Pb₂CN₂BrCl [Cm, no. 8]
functional: AM05
remark: doubtful: it includes the strain energy of another functional's geometry
energy of mixing from Pb2CN2Cl2 and Pb2CN2Br2 in the C2/m structure: 1.732 meV/atom